Ag16Hg7TiSi8O32 (P1, No. 1) by r2SCAN => mass per unit volume 7.13 g/cc, energy relative to competing phases 80 meV/atom, cohesion energy 4.20 eV atom⁻¹